{"compound": "ordered Cu₂SnSe₁.₅S₀.₅Te", "space_group": "#1", "method": "HSE06", "mean electron effective mass [electron masses]": 0.10}
{"compound": "Na₂LaBiSe₄", "space_group": "#10", "method": "SOGGA11", "mean electron effective mass [electron masses]": 0.34}
{"compound": "ordered Rb₀.₅Li₀.₅Cl", "space_group": "#129", "method": "r2SCAN", "mean electron effective mass [electron masses]": 0.44}
{"compound": "CaMgSe₂", "space_group": "#123", "method": "optB88-vdW", "mean electron effective mass [electron masses]": 0.27}
{"compound": "Pb₂BiNbO₆", "space_group": "#146", "method": "r²SCAN+rVV10", "mean electron effective mass [electron masses]": 0.84}
{"compound": "ZnSiN₂", "space_group": "#166", "method": "LDA", "mean electron effective mass [electron masses]": 0.43}
{"compound": "BaPdO₃", "space_group": "#182", "method": "LDA", "remark": "doubtful", "mean electron effective mass [electron masses]": 1.87}
{"compound": "MgLa₂GeO₆", "space_group": "#12", "method": "MS1", "mean electron effective mass [electron masses]": 0.69}
{"compound": "ordered CsCuS₀.₅Se₀.₅", "space_group": "#38", "method": "r2SCAN", "mean electron effective mass [electron masses]": 0.38}
{"compound": "Sr2AgP", "space_group": "R-3m", "method": "WC", "mean electron effective mass [electron masses]": 0.26}
{"compound": "CsOsF₆", "space_group": "#166", "method": "r2SCAN", "remark": "doubtful", "mean electron effective mass [electron masses]": 5.71}
{"compound": "Cs2GaF5", "space_group": "P4/mmm", "method": "r2SCAN", "mean electron effective mass [electron masses]": 0.56}